Simulation summary

monoclinic ZrO2 (space group P21/c), N on O's site next to N on O's site, charge +3, spin 1/2, on the O site with 3 Zr at a mean 2.09 Å and the O site with 3 Zr at a mean 2.09 Å, about C1 symmetry, nucleus: Zr with 5 O at 2.01 to 2.13 Å and 2 N at 2.30 to 2.36 Å, 2.3 Å from the atom with the most spin by r2SCAN on HSE06 geometries (remark: the isotropic part lacks core polarization; in a test radical the isotropic part was over 25% off the all-electron value) => ⁹¹Zr dipolar hyperfine term T (A∥ = a$_{iso}$ + 2T) -11.0 MHz